Formula; System; Theory; Remark; log10(θ) at adsorption-desorption equilibrium for the intact molecule, 250 °C, reactions ignored
dehydrated a-SiO2 (1.4 free OH nm⁻², strained and exposed Si); SiH3Cl adsorbed, 10 Pa gas pressure, 1.45 nm² cell; transition-state theory on r2SCAN+rVV10; "not checked against measurements; one patch of a glass that a learned potential made; the slab has a lower form"; -7.7